First-principles data

Task: estimate the optB86b-vdW result for Sc2Mn2NiRh3 (Fmmm) (remark: doubtful: it includes the strain energy of another functional's geometry).
Answer: ΔH_mix relative to ScMnRh2 (P4/mmm) and ScMnNi2 (P4/mmm) 1.700 meV per atom